First-principles data

Crystal & System & Theory & Number of vacant Se sites left & Number of vacant W sites left & Number of atoms left out of place (interstitial, shifted or on another element's site) & Number of atoms that took a like atom's site & Final distance of the struck atom from its site [Å] \\
\hline
WSe$_{2}$ & Se knock-on, 2H polytype, bonded to 3 W, 150-atom cell at 0 K, at r2SCAN+rVV10's lattice, kicked about 3° off [000-1], 128° from pointing at a bonded neighbour, on a line that passes 0.2 Å from the W atom 4.9 Å ahead, one trajectory after a recoil of 46.9 eV & r2SCAN molecular dynamics & 0.00 & 1 & 1 & 0.00 & 0.0 \\